DFT results

elementary step CF3C(O)CC(CF3)O* → CF2C(O)CC(CF3)O* + F* on the Al/Cu-terminated η2-CuAl(001) surface, with cell axes ordered b < c < a by rev-vdW-DF2 → C–F distance in the transition state, breaking bond 1.54 angstrom, magnitude of the imaginary frequency at the transition state in the rigid-slab approximation 207 cm^-1, net adsorbate charge at the transition state from Bader analysis -2.25 e, ΔZPE‡ (forward) -0.06 eV